Simulation summary

When WS<sub>2</sub> doped to 10^17 cm⁻³ with tantalum and grown at 900 °C with the anion chemical potential a fraction 0 of the way from the anion-poor to the anion-rich limit is calculated with r2SCAN (remark: an upper limit), the log10 of the compensating charge concentration in cm⁻³ is 12.
When LaHSe (P6<sub>3</sub>/mmc, hexagonal) is calculated with HSE06, the theoretical energy gap is 2.93 eV.